potassium hydrosulfide (KHS) (#160), (11-20) facet, film thickness 9.8 Å
functional: mBEEF
γ_surf: 0.25 J m-2

nickel molybdate (NiMoO₄) (#63), (110) facet, film thickness 9.4 Å
functional: r2SCAN+rVV10
remark: doubtful: it includes the strain energy of another functional's geometry
γ_surf: 2.40 J m-2

(11-20) Na₂TiTeO₆ surface (#148), film thickness 8.1 Å
functional: LDA
remark: doubtful: it includes the strain energy of another functional's geometry
γ_surf: 1.35 J m-2

(111) antifluorite magnesium silicide surface, film thickness 11.0 Å
functional: LDA
remark: doubtful: it includes the strain energy of another functional's geometry
γ_surf: 0.70 J m-2

(0001) Ga₃Bi surface (#194), film thickness 6.9 Å
functional: r2SCAN
γ_surf: 0.43 J m-2

(110) CaYCu₂Ga₄ surface (#38), film thickness 3.6 Å
functional: PBEsol
γ_surf: 1.18 J m-2

(100) RbLiBr₂ surface (#129), film thickness 10.0 Å
functional: HSE06
γ_surf: 0.14 J m-2

(001) CrPd₅Au₆ surface (#71), film thickness 11.9 Å
functional: PET-OMat-S (machine-learned potential)
remark: not the ground state
γ_surf: 1.16 J m-2